DFT results

formula	space group	system	functional	remark	⁷³Ge Fermi contact hyperfine interaction [MHz]	⁷³Ge axial hyperfine parameter b (defined by A∥ = a + 2b) [MHz]
diamond-cubic Ge	Fd-3m	bismuth–vacancy pair, at the measured lattice, charge 0, spin 1/2, about Cs symmetry, nucleus: Ge with 4 Ge at 2.45 to 2.48 Å, 4.2 Å from the atom with the most spin, mean of 2 alike	r2SCAN on HSE06 geometries	probably depends on the cell's size; sensitive to the k-mesh; rough, as it's sensitive to the k-mesh; the isotropic part lacks core polarization	-3.65	-1.38